Simulation summary

Compound, Space group, Theory, Density of states N(E) averaged over approximately EF ± 0.2 eV [states/eV per atom]
TaMo5, C2/m, HISS, 0.345